Computed values

With PBEsol, we obtain for Cd2Zn2SSe3 (P3m1, no. 156) an electron band mass of 0.09 m_0. With BLYP, we obtain for AlGa2PAs2 (I-4m2) an electron band mass of 0.08 m_0. Calculations on ZnInGaTeS3 (P1, no. 1) with r2SCAN yield an electron band mass of 0.20 m_0. With LDA, we obtain for NbPtTl (F-43m, no. 216) an electron band mass of 0.16 m_0. Calculations on Tl2ThSnS4 (P2/m, no. 10) with vdW-DF-cx yield an electron band mass of 0.35 m_0. Calculations on Pb2SnI6 (C2/m, no. 12) with LDA (VWN) yield an electron band mass of 0.31 m_0. Calculations on LaSc2AlN4 (Pmmm) with HSE06 yield an electron band mass of 0.30 m_0. Calculations on ZnHg4S4Te (I-4, no. 82) with HSE06 yield an electron band mass of 0.06 m_0. Calculations on CdIn2SeTe3 (P1, no. 1) with PBEsol yield an electron band mass of 0.09 m_0. Calculations on Sn3Si3N8 (R-3m, no. 166) with r²SCAN+rVV10 yield an electron band mass of 0.22 m_0. Calculations on Ag3Au3H4F2 (Cm, no. 8) with TASK yield an electron band mass of 0.27 m_0. With PBEsol, we obtain for Ga4AlP5 (R3m) an electron band mass of 0.38 m_0. With LDA, we obtain for Cd2MgZnS2Se2 (Pm, no. 6) an electron band mass of 0.12 m_0. Calculations on CsLuO2 (P63/mmc, no. 194) with TASK yield an electron band mass of 0.45 m_0. With r²SCAN+D3(BJ), we obtain for SrCaBi4O8 (Cm, no. 8) an electron band mass of 0.46 m_0. With LDA, we obtain for KNa4CuO2Se (P4/mmm, no. 123) an electron band mass of 0.59 m_0. Calculations on Li2InBS4 (I-4, no. 82) with PBEsol yield an electron band mass of 0.41 m_0. With PBEsol, we obtain for K4Ba4As3P (P-43m) an electron band mass of 0.24 m_0. With AM05, we obtain for LaZnPO (R-3m, no. 166) an electron band mass of 0.26 m_0. With r2SCAN, we obtain for BaAs2Bi (C2/m, no. 12) (remark: doubtful: the gap is so narrow that the bands may be inverted) an electron band mass of 0.30 m_0. Calculations on Ti4NiPt3Ge4 (P-43m) with LDA yield an electron band mass of 1.25 m_0. Calculations on half-Heusler HfRhAs (F-43m) with HLE17 yield an electron band mass of 0.15 m_0. With LDA, we obtain for CsRbS (P63/mmc, no. 194) an electron band mass of 0.38 m_0. Calculations on dolomite-type SrMgC2O6 with PBEsol+D3(BJ) yield an electron band mass of 1.30 m_0. With PBEsol, we obtain for Be2SnSiP4 (I-4, no. 82) an electron band mass of 0.32 m_0. Calculations on LiCdBiF6 (P3) with r2SCAN yield an electron band mass of 1.02 m_0. Calculations on half-Heusler YNiBi (4 GPa) with r2SCAN yield an electron band mass of 0.70 m_0. With PBEsol, we obtain for KCaP (P-62m, no. 189) an electron band mass of 0.16 m_0. With r2SCAN, we obtain for LiAlSn2O6 (R3) an electron band mass of 0.34 m_0. With PBEsol, we obtain for CdZnSnSe4 (I-4, no. 82) an electron band mass of 0.10 m_0. With TM, we obtain for Cd3Mg2S4Te (R3m, no. 160) an electron band mass of 0.17 m_0. With PBEsol, we obtain for BaMgO2 (P4/nmm) an electron band mass of 0.51 m_0.